Simulation summary

alpha-Ti, +1.5% uniaxial strain along [1-100]; MEAM (force field); elastic strain energy: 1.478 meV/atom; uniaxial stress (+ tensile, − compressive): 1.787 GPa
Cu-Ni-Sn compound Cu₅NiSn₂ (space group Amm2), -3% biaxial strain in the (010) plane; DFT (LDA) (remark: doubtful); elastic strain energy: 13.59 meV/atom
β-PbO₂ (space group P4₂/mnm), +1.6% uniaxial strain along [110], other dimensions held; PET-OMat-S (machine-learned potential); elastic strain energy: 2.591 meV/atom; uniaxial stress (+ tensile, − compressive): 3.412 GPa
zirconium niobium nitride Zr₂NbN₃ (space group P3̄m1), +2% biaxial strain in the (0001) plane, other dimensions held; PET-MAD-S 1.6 (machine-learned potential); elastic strain energy: 14.99 meV/atom; average in-plane stress (σ_xx + σ_yy)/2 (tensile > 0): 9.952 GPa
potassium platinum carbide K₂PtC₂ (space group P3̄m1), +2% biaxial strain in the (0001) plane; PBE0 (remark: doubtful: it includes the strain energy of another functional's geometry); elastic strain energy: 3.321 meV/atom
scandium oxide Sc₂O₃ (space group R3m), +1% uniaxial strain along [1-100]; DFT-PBEsol; elastic strain energy: 0.491 meV/atom; uniaxial stress (+ tensile, − compressive): 1.342 GPa
Ga₃Al₂As₄Sb (space group R3m), +2.4% biaxial strain in the (0001) plane, other dimensions held; GFN1-xTB (tight binding); elastic strain energy: 11.34 meV/atom; average in-plane stress (σ_xx + σ_yy)/2 (tensile > 0): 2.980 GPa
Sn5S4Se (space group Immm), +2% biaxial strain in the (001) plane, other dimensions held; DFT-PBE; elastic strain energy: 7.378 meV/atom; average in-plane stress (σ_xx + σ_yy)/2 (tensile > 0): 2.269 GPa
indium gallium nitride InGaN₂ (space group P4̄m2), +4.5% uniaxial strain along [001]; DFT-PBEsol; elastic strain energy: 10.78 meV/atom; uniaxial stress (+ tensile, − compressive): 6.250 GPa
strontium platinum arsenide SrPt₂As₂ (space group P4/nmm), +1.5% uniaxial strain along [100], other dimensions held; DFT-PBE; elastic strain energy: 1.661 meV/atom; uniaxial stress (+ tensile, − compressive): 1.814 GPa
zinc blende SiGe (space group F4̄3m), +1.6% biaxial strain in the (110) plane; DFT-PBEsol; elastic strain energy: 5.991 meV/atom; average in-plane stress (σ_xx + σ_yy)/2 (tensile > 0): 2.867 GPa
Mn-Fe-Co compound Mn₂Fe₃Co₃ (space group Pmm2), +3.6% uniaxial strain along [100], other dimensions held; MEAM (force field); elastic strain energy: 9.959 meV/atom; uniaxial stress (+ tensile, − compressive): 7.178 GPa
Al₃PAs₂ (space group Imm2), +1% uniaxial strain along [100]; PET-OMat-S (machine-learned potential); elastic strain energy: 0.807 meV/atom; uniaxial stress (+ tensile, − compressive): 1.103 GPa
CuGaBr4, sheet, +2% biaxial strain in its plane; DFT-PBEsol; elastic strain energy: 4.660 meV/atom; average in-plane stress σ_2D (+ tensile, − compressive): 0.937 N/m
paraelectric LiNbO3 (space group R-3c), +1.5% biaxial strain in the (11-20) plane; PET-OMat-S (machine-learned potential); elastic strain energy: 4.559 meV/atom; average in-plane stress (σ_xx + σ_yy)/2 (tensile > 0): 4.329 GPa
TiSiO₄ (space group Pmma), +2.25% biaxial strain in the (001) plane, other dimensions held; rigid-ion Morse (force field); elastic strain energy: 13.67 meV/atom; average in-plane stress (σ_xx + σ_yy)/2 (tensile > 0): 4.663 GPa
cubic Y2O3 (space group Ia-3), +2.4% biaxial strain in the (001) plane, other dimensions held; MACE-MPA-0 (machine-learned potential); elastic strain energy: 16.22 meV/atom; average in-plane stress (σ_xx + σ_yy)/2 (tensile > 0): 6.718 GPa
LuSi₂NbO₈ (space group I4̄m2), +3% biaxial strain in the (001) plane; SevenNet-l3i5+D3(BJ) (machine-learned potential); elastic strain energy: 21.88 meV/atom; average in-plane stress (σ_xx + σ_yy)/2 (tensile > 0): 9.932 GPa
Sn3STe2 (space group P-3m1), +2% uniaxial strain along [0001], other dimensions held; DFT-PBEsol; elastic strain energy: 2.435 meV/atom; uniaxial stress (+ tensile, − compressive): 1.370 GPa
Sn₄Ge₂SeTe₅ (space group P3m1), +1.5% biaxial strain in the (0001) plane; SevenNet-0 (machine-learned potential); elastic strain energy: 1.864 meV/atom; average in-plane stress (σ_xx + σ_yy)/2 (tensile > 0): 0.626 GPa
cobalt nickel silicide CoNi₃Si₄ (space group R3), +2% uniaxial strain along [0001], other dimensions held; PET-MAD-S 1.6 (machine-learned potential); elastic strain energy: 2.982 meV/atom; uniaxial stress (+ tensile, − compressive): 4.226 GPa
cobalt nickel silicide CoNiSi₄ (space group R3̄m), -2% biaxial strain in the (10-10) plane; CHGNet 0.3.0 (machine-learned potential); elastic strain energy: 2.371 meV/atom; average in-plane stress (σ_xx + σ_yy)/2 (tensile > 0): -2.045 GPa
tungsten molybdenum nitride WMoN₂ (space group P3̄m1), +1% biaxial strain in the (0001) plane; PET-OMat-S (machine-learned potential); elastic strain energy: 4.136 meV/atom; average in-plane stress (σ_xx + σ_yy)/2 (tensile > 0): 6.414 GPa
AlBNP (space group P3m1), -1% biaxial strain in the (0001) plane; DFT-PBE; elastic strain energy: 3.241 meV/atom; average in-plane stress (σ_xx + σ_yy)/2 (tensile > 0): -4.427 GPa